First-principles data

## alpha-Al2O3 (R-3c), Y on Al's site next to interstitial O, charge -1, spin 1/2, about C1 symmetry, nucleus: Al with 6 O at 1.84 to 2.02 Å, 1.84 Å from the atom with the most spin
DD-PBE0 on HSE06 geometries results
remark: this charge is never the stable one
aluminum-27 nuclear quadrupole coupling eQV_zz/h: -5.20 MHz
net unpaired spin inside the atomic Voronoi polyhedron: -0.009 electrons

## aluminum nitride, missing aluminum atom adjacent to magnesium incorporated on the aluminum sublattice (v_Al–Mg_Al), charge 0, spin 1, about Cs symmetry, nucleus: Al with 4 N at 1.85 to 1.90 Å, 4.65 Å from the atom with the most spin, mean of 2 alike
hybrid DFT (HSE06) results
remark: the ground state is unsure; may be spin-contaminated
aluminum-27 nuclear quadrupole coupling eQV_zz/h: 3.23 MHz
asymmetry parameter η: 0.79
net unpaired spin inside the atomic Voronoi polyhedron: -0.003 electrons
site-projected net spin of s character (PAW sphere): 0.003 electrons
p-projected spin magnetization within the atom's PAW sphere: 0.005 electrons
integrated d spin density inside the atomic PAW sphere: -0.005 electrons